crystal & case & method & remark & result \\
\hline
gaseous Hf(NHMe)4 & - & PBE0-D3(BJ) & - & distance from the central Hf to the ligand N atom 2.037 angstrom; IAO atomic charge at the Hf centre 1.42 e; QTAIM atomic charge q(Hf) at the central atom 2.48 e \\
the gas-phase reaction Hf(CH3O)(MeCp)2(CH3) + Si(NH2)4 → Hf(MeCp)2(CH3)(NH2) + Si(NH2)3(OCH3) & second reactant: a molecular model of an amino group; surface modeled: silicon nitride & ωB97X-D3(BJ) & - & Hf-N distance (new bond, first product) 2.06 angstrom; Mayer bond order of the new Hf-N bond in the first product 1.17; Hirshfeld charge q(Hf) in the first product 0.53 e; r(Si–O) for the bond formed in the second product 1.65 angstrom; Mayer bond index for the Si-O bond formed in the second product 1.14; Hirshfeld atomic charge of Si in the second reaction product 0.49 e \\
gaseous Hf(NMe2)2(NEtMe)⁻ & singlet, anion of: bis(dimethylamido)(ethylmethylamido)hafnium & ωB97X-D3(BJ) & more diffuse functions might bind the anion more & central atom–ligand distance d(Hf–N) 2.079 angstrom; min ∠N-Hf-N 112 °; maximum N–Hf–N valence angle 127 ° \\
gas-phase reaction HfCpCl3 + cyclo[NHSiH2NHSiH2] → Hf(cyclo[NSiH2NHSiH2])CpCl2 + HCl & second reactant: a molecular model of a silazane ring of two Si; surface modeled: silicon nitride & ωB97X-D3(BJ) & - & Hf-N distance (new bond, first product) 2.00 angstrom; Mayer bond order of the new Hf-N bond in the first product 1.07; Hirshfeld charge q(Hf) in the first product 0.61 e; r(H–Cl) for the bond formed in the second product 1.28 angstrom; Mayer bond index for the H-Cl bond formed in the second product 0.99 \\
the gas-phase reaction Hf(N(CH3)2)3Cp + Si(NH2)4 → Hf(NHSi(NH2)3)(N(CH3)2)2Cp + HN(CH3)2 & second reactant: a molecular model of an amino group; surface modeled: silicon nitride & ωB97X-D3(BJ) & - & distance between the Hf and N atoms of the reacting bond in the first reactant 2.05 angstrom; Mayer bond order in reactant 1 of the Hf–N bond involved in the reaction 1.04; q_Hirshfeld(Hf) in the first reactant 0.63 e; separation between the H and N atoms of the second reactant's reacting bond 1.01 angstrom; Mayer bond order of the reacting H-N bond in the second reactant 0.95 \\
first transition state in the aqueous cleavage of the Hf-N bond of Hf(OH)3-NHHf(OH)3 (a cluster model of the oxidised surface of a nitride of Hf) by HF & 3 further explicit waters, etchant at 1 mol/L, a path on which the metal first binds the new group; at this point: Hf-F forms & B3LYP-D4/C-PCM & - & d(Hf–N) for the bond to the leaving group 2.211 angstrom; imaginary frequency (absolute value) 89 cm⁻¹; internuclear distance of the nascent Hf–F bond 2.947 angstrom; angle of the bond being formed to the leaving-group bond 70 ° \\
gaseous Hf(NEtMe) & name: (ethylmethylamido)hafnium & ωB97X-D3(BJ) & - & Hf–N distance 1.987 angstrom \\
reactant complex of the gas-phase reaction Hf(N(CH3)2)4 + SiH(NH2)3 → HfH(N(CH3)2)3 + Si(NH2)3(N(CH3)2) & singlet; second reactant: a molecular model of a hydride on nitride; surface modeled: silicon nitride & ωB97X-D3(BJ) & - & r(Hf–N) of the scissile bond 2.42 angstrom; bond order (Mayer) of the Hf–N bond broken on going from reactants to products 0.35; r(Si–H) of the scissile bond 1.53 angstrom; bond order (Mayer) of the Si–H bond broken on going from reactants to products 0.94; r_Hf–H (bond formed during the reaction) 4.04 angstrom; Mayer bond order (MBO) of the Hf–H bond created during the reaction 0.00 \\
product complex of the gas-phase ligand exchange Hf(N(CH3)2)4 + AlH3 → HfH(N(CH3)2)3 + AlH2(N(CH3)2) & spin singlet & ωB97X-D3(BJ) & - & r(Hf–N) of the scissile bond 2.31 angstrom; bond order (Mayer) of the Hf–N bond broken on going from reactants to products 0.51; r(Al–H) of the scissile bond 4.28 angstrom; bond order (Mayer) of the Al–H bond broken on going from reactants to products 0.00; r_Hf–H (bond formed during the reaction) 1.89 angstrom; Mayer bond order (MBO) of the Hf–H bond created during the reaction 0.99 \\
the second transition state in the aqueous cleavage of the Hf-N bond of Hf(NH2)3-NHHf(NH2)3 (a cluster model of a nitrogen-rich nitride of Hf) by HF & 3 further explicit waters, etchant at 1 mol/L, a path on which the metal first binds the new group; at this point: Hf-N breaks & B3LYP-D4/C-PCM & - & d(Hf–N) for the bond to the leaving group 3.648 angstrom; imaginary frequency (absolute value) 72 cm⁻¹ \\
fourth transition state in the aqueous cleavage of the Hf-N bond of Hf(OH)3-NH2 (a cluster model of the oxidised surface of a nitride of Hf) by H2O2 (keeping its O-O bond) & 3 further explicit waters, etchant at 1 mol/L, a path on which the metal first binds the new group; at this point: Hf-N breaks & B3LYP-D4/C-PCM & - & d(Hf–N) for the bond to the leaving group 3.161 angstrom; imaginary frequency (absolute value) 136 cm⁻¹ \\
intermediate in the aqueous cleavage of the Hf-N bond of Hf(OH)3-NHHf(OH)3 (a cluster model of the oxidised surface of a nitride of Hf) by HF with H3O⁺ & 3 further explicit waters, etchant at 1 mol/L, its parts already together, a path on which the metal first binds the new group; at this point: with the bond whole and a new group other than water on the metal & B3LYP-D4/C-PCM & - & d(Hf–N) for the bond to the leaving group 2.333 angstrom; Hf-F bond length (entering group) 1.989 angstrom; angle between the newly formed bond and the leaving-group bond 88 ° \\